PBE0-D3(BJ)//ωB97X-D3(BJ) predicts that the gas-phase ion-pair formation e⁻ + Fe(OH)(Me-amd) → Fe(Me-amd)⁺ + OH⁻ + e⁻ (Me-amd: N,N'-dimethylacetamidinato) (remark: not checked against measurements) has a reaction threshold energy from thermochemistry at 0 K of 8.86 eV.
r²SCAN-D4//ωB97X-D3(BJ) gives the gas-phase ion-pair formation e⁻ + Al(NEt2)2 → Al(NEt2)⁺ + NEt2⁻ + e⁻ (remark: not checked against measurements) a reaction threshold energy from thermochemistry at 0 K of 8.76 eV.
r²SCAN-D4//ωB97X-D3(BJ) gives the dissociative (e,2e) reaction of gas-phase ReBr3 leading to neutral ReBr2 and the Br⁺ ion (remark: not checked against measurements) a reaction threshold energy from thermochemistry at 0 K of 14.76 eV.
ωB97M-V//ωB97X-D3(BJ) predicts that dissociative attachment (e + MgS → Mg + S⁻, gas phase) (remark: not checked against measurements) has a reaction threshold energy from thermochemistry at 0 K of -0.16 eV.
PBE0-D3(BJ)//ωB97X-D3(BJ) gives the gas-phase dissociative electron attachment e⁻ + MgClBr → MgCl + Br⁻ (remark: not checked against measurements) a reaction threshold energy from thermochemistry at 0 K of 0.75 eV.
PBE0-D3(BJ)//ωB97X-D3(BJ) predicts that dissociative electron attachment to gas-phase Si2H6 yielding H⁻ and Si2H5 (remark: not checked against measurements) has a reaction threshold energy from thermochemistry at 0 K of 3.00 eV.
CCSD(T)//ωB97X-D3(BJ) predicts that dissociative electron ionisation of an isolated PHCl2 molecule into PCl2⁺, atomic hydrogen and 2 outgoing electrons (remark: not checked against measurements) has a reaction threshold energy from thermochemistry at 0 K of 11.65 eV.
r²SCAN-D4//ωB97X-D3(BJ) gives the electron-capture-induced dissociation of vapor-phase Ag(NH3) into NH3 and Ag⁻ (remark: not checked against measurements) a reaction threshold energy from thermochemistry at 0 K of -0.90 eV.